rev-vdW-DF2//r2SCAN+rVV10 run on bare Ru(0001), reaction Ru(EtCp)2 → C14H17Ru* + H* (by C-H scission; Ru(EtCp)2 = bis(ethylcyclopentadienyl)ruthenium) at a full inhibitor layer of 1-hexene (bound by BuCHCH2 → C6H11* + ½ H2; 4.4 per nm²), less one molecule per cell,, 1.57 nm² cell (remark: not checked against measurements; an unconfirmed saddle) finished: apparent barrier (transition state vs. separated reactants) = 0.01 eV, transition-state energy relative to the adsorbed state = 0.89 eV, transition-state energy difference between the inhibited and uninhibited surfaces (inhibited − uninhibited, each at its best site) = 1.85 eV
optB88-vdW//r2SCAN+rVV10 run on clean (110) surface of tungsten, reaction MoCl5 → MoCl4* + Cl* at a full inhibitor layer of phenol (bound by phenol → C6H5O* + ½ H2; 2.7 per nm²), simulation cell cross-section 1.48 nm² (remark: not checked against measurements; a higher saddle may lie on the way; the inhibitors move aside, over an unknown barrier) finished: apparent barrier (transition state vs. separated reactants) = -0.35 eV, transition-state energy relative to the adsorbed state = 1.55 eV, transition-state energy difference between the inhibited and uninhibited surfaces (inhibited − uninhibited, each at its best site) = 5.65 eV
transition-state theory on ωB97M-V//r2SCAN+rVV10 run on amorphous SiO2 with 4.1×10¹⁴ OH/cm², tricarbonyl(trimethylenemethane)ruthenium adsorbed on a full inhibitor layer of phenol (bound by phenol + OH* → C6H5O* + H2O; 4.1 per nm²), simulation cell cross-section 1.45 nm² (remark: not checked against measurements; one patch of a glass that a learned potential made; the slab has a lower form; with estimated vibrations) finished: lg(k_des/s⁻¹), molecular desorption, T = 150 °C = 11.2, lg(k_des/s⁻¹), molecular desorption, T = 250 °C = 12.4
transition-state theory on r2SCAN+rVV10 run on bare Cu(100), reaction Ru(tmm)(CO)3 → Ru(tmm)(CO)2* + CO* (Ru(tmm)(CO)3 = tricarbonyl(trimethylenemethane)ruthenium) at a full inhibitor layer of (dimethylamino)trimethylsilane (bound by SiMe3(NMe2) → SiC5H14N* + ½ H2; 2.0 per nm²), less one molecule per cell,, 1.01 nm² cell, gas at 10 Pa (remark: not checked against measurements; the product can fall back, so it assumes a further step that takes 1 s; with estimated vibrations) finished: log₁₀ of the net reaction rate per surface site (s⁻¹) at 150 °C, side reactions ignored = 4.2, log₁₀ of the net reaction rate per surface site (s⁻¹) at 250 °C, side reactions ignored = 3.9, log₁₀ of the net reaction rate per surface site (s⁻¹) at 350 °C, side reactions ignored = 2.5
r2SCAN+rVV10 run on bare TiN(100), Mo(CO)6 adsorbed on a full inhibitor layer of hexafluoroacetylacetone (enol) (bound by Hhfac → C5HO2F6* + ½ H2; 2.8 per nm²), less one molecule per cell,, 1.78 nm² cell (remark: not checked against measurements; its electronic state is in doubt) finished: E_ads of the molecule (negative = bound) = -0.80 eV
transition-state theory on HSE06-D3(BJ)//r2SCAN+rVV10 run on a-HfO2 surface covered with fluorine at 6.7 atoms/nm², reaction Mo(CO)6 → Mo(CO)5* + CO, 1.19 nm² slab cell, gas phase at 10 Pa (remark: r2SCAN+rVV10 missed its lab check on sticking probabilities; one patch of a glass that a learned potential made; the slab has a lower form) finished: lg(k_rev/s⁻¹), T = 250 °C = 8.9, log10 of the fraction of impinging molecules that react at 250 °C = -10.1